First-principles data

MgSc$_4$B$_6$ [Cmmm]
functional: DFT (r2SCAN)
V/N: 12.3 Å3/atom

Bi$_8$Te [Pnma]
functional: r2SCAN+rVV10
V/N: 35.0 Å3/atom

CuAl4 [I4/mmm]
functional: DFT-PBEsol
V/N: 14.9 Å3/atom

Zn$_{12}$CuBa [Fm-3c]
functional: DFT (r2SCAN)
V/N: 16.0 Å3/atom